formula & symmetry & case & functional & result & observed \\
\hline
indium(II) sulfide & No. 58 & - & RPA@r2SCAN & E$_f$ -0.7 eV/atom & formation enthalpy = -33 kcal/mol (298 K) \\
Mg$_2$Zn$_2$Cd$_2$S$_4$TeSe & No. 8 & m/n superlattice, m = 2, n = 2 & PBEsol & m$_e$* 0.14 mₑ & - \\